First-principles data

compound & symmetry & case & functional & remark & isotropic component of the ¹⁷⁷Hf hyperfine tensor [MHz] & axial part (A∥ − A_iso)/2 of the ¹⁷⁷Hf hyperfine tensor [MHz] \\
\hline
monoclinic hafnium(IV) oxide & P21/c & W_Hf–La_Hf, charge +2, spin 1/2, about C1 symmetry, nucleus: Hf with 7 O at 2.01 to 2.24 Å, 2.22 Å from the atom with the most spin & HSE06 & the isotropic part lacks core polarization & -8.47 & -0.43 \\
hafnium zirconate (HfZrO4) & Pc & point defect Rh_Hf, polar orthorhombic phase, Hf and Zr in alternate (001) planes, charge +1, spin 1, about C1 symmetry, nucleus: Hf with 7 O at 2.02 to 2.40 Å, 3.43 Å from the atom with the most spin & HSE06 & hardly checked against measurements for such a metal; the isotropic part lacks core polarization & 3.29 & 0.55 \\